* TaN(001)/a-Al₂O₃/TaN(001) stack with 4.8 extra O atoms per nm², O atom (bonded to 1 Ta at 1.86 Å and 1 Al at 1.91 Å with an angle of 109°; bonded to the added Ta; 4.1 Å into the amorphous Al2O3 from the electrode's outer plane) at Ta on Al's site (2.4 Å into the amorphous Al2O3 from the electrode's outer plane) in a stack: PBEsol ΔSCF on r2SCAN geometries (remark: atoms' shifts narrowly missed their lab check; one small model of the interface; the stack has a lower, rebuilt form; the oxide's binding energies are probably too high) O 1s CEBE (zero at EF, scale calibrated to one measured line) 531.12 eV
* hydroxylated α-Al₂O₃(0001) termination with 15.3 μ-OH/nm², surface O atom (bonded to H and 2 Al, and to Zr of the adsorbate; donating an H bond to O; 0.1 Å above the adsorbate-free surface's top heavy atom) beside the adsorbed product of the step O-H* + Zr(NEtMe)4 → O-Zr(NEtMe)3* + HNEtMe, coverage = 0.73/nm2: PBEsol ΔSCF on r2SCAN+rVV10 geometries (remark: its lab check passed, but had no case like this; the product may have lower forms) BE(O 1s) relative to E_vac of the surface prior to adsorption (single-line experimental calibration) 535.87 eV, oxygen 1s core-electron binding energy shift (ΔCEBE) from the same level in the substrate 1.53 eV
* wurtzite ZnO(101̄0) fluorinated to 11.9 F/nm², surface O atom (bonded to Mo of the adsorbate; 1.0 Å above the adsorbate-free surface's top heavy atom) beside reacted MoF6 (split into F5MoO (with O from the slab, on Zn) and F (on Zn)), coverage = 0.75/nm2: PBEsol ΔSCF on r2SCAN+rVV10 geometries (remark: its lab check passed, but had no case like this; the surface is metastable, as it has a lower form; other products may be lower; less sure, as electrons probably drifted into a level that the hole pulls down) BE(O 1s) relative to E_vac of the surface prior to adsorption (single-line experimental calibration) 538.41 eV, oxygen 1s core-electron binding energy shift (ΔCEBE) from the same level in the substrate 1.22 eV
* o-phase Hf₀.₅Zr₀.₅O₂ with W(001) top and bottom electrodes and 6.0 added O per nm², O atom (bonded to 1 W at 2.00 Å and 2 Zr at 2.09 to 2.12 Å; 3.4 Å from the defect's centre; 2.1 Å into the orthorhombic Hf0.5Zr0.5O2 from the electrode's outer plane that the polarization points towards) at C on O's site (in the electrode's outer plane that the polarization points towards) in a stack: r2SCAN ΔSCF (remark: atoms' shifts narrowly missed their lab check; one small model of the interface; the stack has a lower, rebuilt form; atoms move off their sites; the oxide's binding energies are probably too high) O 1s CEBE (zero at EF, scale calibrated to one measured line) 530.75 eV
* bare TiN(100), O atom (bonded to C and Si, and to Ti of the surface; O-C 1.41 Å, O-Si 1.83 Å, O-surface Ti 2.07 Å; one of 2 alike) of intact adsorbed Si(nPr)(OMe)3, coverage 0.56 per nm²: r2SCAN ΔSCF on r2SCAN+rVV10 geometries (remark: its lab check passed, but had no case like this; the hole is probably overscreened in this small cell) BE(O 1s) relative to the Fermi edge with single-line experimental calibration 532.77 eV
* pristine aluminum (111) substrate, O atom (in C11H10Co2O5; bonded to C; one of 5 alike) of the adsorbed product of the step CCTBA → CO* + C11H10Co2O5* (CCTBA dissociates at its Co-C bond), coverage = 0.91/nm2: RPBE ΔSCF on r2SCAN+rVV10 geometries (remark: its lab check passed, but had no case like this; the product may have lower forms) BE(O 1s) relative to the Fermi edge with single-line experimental calibration 532.82 eV
* fluorinated monoclinic HfO₂(001) with 7.6 × 10¹⁴ bridging F atoms/cm², O atom (bonded to C, and to Hf of the surface; accepting an H bond from O) of intact adsorbed hexafluoroacetylacetone (enol), coverage = 0.95/nm2: r2SCAN ΔSCF on r2SCAN+rVV10 geometries (remark: its lab check passed, but had no case like this; one of several forms of this termination; the surface is metastable, as it has a lower form; at best metastable, as a reacted form is lower) BE(O 1s) relative to E_vac of the surface prior to adsorption (single-line experimental calibration) 537.31 eV, oxygen 1s core-electron binding energy shift (ΔCEBE) from the same level in the substrate 0.87 eV, O 1s initial-state shift vs. the substrate line 0.00 eV, O 1s core-level shift from the substrate line (final-state part only) 0.87 eV
* α-cristobalite SiO₂(101) with 4.9 Q³ silanols/nm², surface O atom (bonded to H and Si, and to Ga of the adsorbate; donating an H bond to O; 0.1 Å below the adsorbate-free surface's top heavy atom) beside the adsorbed product of the step O-GaCl2* + Sb(SiMe3)3 → O-GaCl(Sb(SiMe3)2)* + SiMe3Cl (earlier: GaCl3 monomer binds at O-H and loses Cl as HCl), coverage = 0.61/nm2: HSE06 ΔSCF on r2SCAN+rVV10 geometries (remark: its lab check passed, but had no case like this; the product may have lower forms; less sure, as electrons probably drifted into a level that the hole pulls down) BE(O 1s) relative to E_vac of the surface prior to adsorption (single-line experimental calibration) 539.19 eV, oxygen 1s core-electron binding energy shift (ΔCEBE) from the same level in the substrate 1.24 eV